Simulation summary

Crystal, Space group, Functional, Result
Na2PaPd2S4, C2/m, DFT-r2SCAN, heat of formation -1.25 eV per atom
CNSbZr3, P-3m1, DFT-r2SCAN, "optical dielectric constant (real part, 633 nm) -8.9; imaginary part of the relative permittivity at 633 nm 20"
Mn4O24P7, P-1, r²SCAN+U, VB effective density of states at 300 K 1.2e+20 per cm³; energy offset ΔE to the next same-spin valence band 0.11 eV; ΔE to VB top of opposite spin 0.62 eV
Au2GaMg7, P3m1, DFT-r2SCAN, Au 5d PDOS at E_F (states/eV/Au atom) 0.030; Ga 4s PDOS at E_F (states/eV/Ga atom) 0.035; Ga 4p PDOS at E_F (states/eV/Ga atom) 0.60
Na3O6RhY2, C2/m, DFT-r2SCAN, r2SCAN band gap before spin-orbit correction 2.19 eV
BaSrCd2O2S2, P3m1, DFT-r2SCAN, in-plane (ab) electron effective mass 0.24 m_e; electron effective mass along the c axis 0.40 m_e
I3K7O2, Cmmm, DFT-HSE06, calculated E_g (direct) 2.35 eV; calculated fundamental gap including spin–orbit effects 2.35 eV; calculated smallest direct gap including spin–orbit coupling (SOC) 2.35 eV
Sr2AgGa3Sn4, P-4m2, DFT-r2SCAN, calculated fundamental gap including spin–orbit effects 0.00 eV
GeRhTa, Pnma, DFT-r2SCAN, N(E_F) with SOC 0.17 per eV per atom
Tl2AgMnBr5, Cmc21, r²SCAN+U+rVV10, average net Bader charge per Tl atom 0.69 e; average net Bader charge per Ag atom 0.47 e; average net Bader charge per Mn atom 1.36 e; average net Bader charge per Br atom -0.64 e
Al2Ba3Zn9, Immm, DFT-r2SCAN, B_0 39 GPa
InMnTe3Zr, Cmcm, r²SCAN+rVV10, abs(m_spin) on Mn (SOC) 4.03 μ_B; abs(m_spin) on Zr (SOC) 0.34 μ_B
Al6Ga12V, R-3, DFT-r2SCAN, reflectance at a wavelength of 450 nm 74 %; reflectance at a wavelength of 550 nm 73 %; reflectance at a wavelength of 633 nm 72 %; reflectance at a wavelength of 650 nm 73 %
Cd4O5Pb, I4/m, DFT-r2SCAN, electron effective mass 0.92 m_e
Cl2O2PrSm, P4mm, DFT-r2SCAN, heat of formation -3.39 eV per atom
F12TcTl2Zn3, R-3m, DFT-r2SCAN, electron effective mass 37.00 m_e